First-principles data

Compound; Space group; Case; Theory; Remark; Surface energy per unit area [J/m²]
wurtzite BAs; P63mc; (10-10) surface; r2SCAN+rVV10; -; 1.46
Mg3As2I12; P2/m; (010) surface; r²SCAN; -; 0.11
Ba4O3(01-15) surface; R-3m, rhombohedral; -; r2SCAN+rVV10; -; 0.44
Ga3OCl5(1-11) surface; P-1, triclinic; -; r2SCAN+rVV10; -; 0.15
LiCa2SbO(100) surface; P4/mmm, tetragonal; -; r2SCAN+rVV10; may be polar; 1.09
PtZn4(041) surface; Cm, monoclinic; -; r²SCAN; -; 1.13
Ca3Be3Te2O12(110) surface; Ia-3d, cubic; -; r²SCAN; -; 1.83
CsZn2P2(001) surface; I4/mmm, tetragonal; -; r²SCAN; -; 0.31
CaPrMgFeO6(001) surface; P21, monoclinic; -; r²SCAN; may be polar; 1.27
YOsBeB(011) surface; Pna21, orthorhombic; -; r²SCAN; may be polar; 1.98
SnGeAs3P(010) surface; P2, monoclinic; -; r²SCAN; -; 0.08
CuCo4InSe8(100) surface; F-43m, cubic; spin-paired calculation; r²SCAN; may be polar; 0.51
BePdSe2(101) surface; P-4m2, tetragonal; -; r²SCAN; -; 0.66
SnF4 (tin(IV) fluoride); I4/mmm, tetragonal; (001) facet; r2SCAN+rVV10; -; 0.29
TlNbI3Br2Cl(021) surface; P1, triclinic; -; r2SCAN+rVV10; -; 0.16
CdSnAsP(011) surface; I212121, orthorhombic; -; r2SCAN+rVV10; -; 0.81
ZrTe2Br5; C2/m; (10-1) surface; r2SCAN+rVV10; -; 0.19
Sc3Ir4In(211) surface; Im-3m, cubic; -; r²SCAN; -; 2.11
SrBe2B; C2/m; (010) surface; r2SCAN+rVV10; perhaps lowered by a distortion; 0.71
6R-tantalum disulfide(0001) surface; -; -; r2SCAN+rVV10; -; 0.21
Nb2NiSe6(0001) surface; P-3m1, trigonal; -; r2SCAN+rVV10; -; 0.20
KNa3Li4(O2)4; P-3m1; (0001) surface; r²SCAN; -; 0.82
Mn3Fe3Si2; R3m; (0001) surface; r²SCAN; -; 2.36
Hg3Mo8Se16(0001) surface; R-3m, rhombohedral; -; r2SCAN+rVV10; -; 0.19
Ag2AuGe5P6(001) surface; I-42m, tetragonal; -; r2SCAN+rVV10; may be polar; 1.04
Sn5PoTe4(001) surface; I4/m, tetragonal; -; r2SCAN+rVV10; -; 0.30
fluorite-type radium fluoride(110) surface; -; -; r²SCAN; -; 0.41
Mg13Ag12Al4Ge16; I-43m; (211) surface; GGA-PBEsol; perhaps lowered by a distortion; 0.59
FeF4 (iron tetrafluoride); I41md, tetragonal; (011) facet; r²SCAN; may be polar; 0.29
Zr4O5N2(201) surface; Fmm2, orthorhombic; -; r²SCAN; -; 1.19
Tl4PdI6(212) surface; P4/mnc, tetragonal; -; r2SCAN+rVV10; -; 0.27
CoNiB(311) surface; Fmmm, orthorhombic; -; r²SCAN; -; 2.52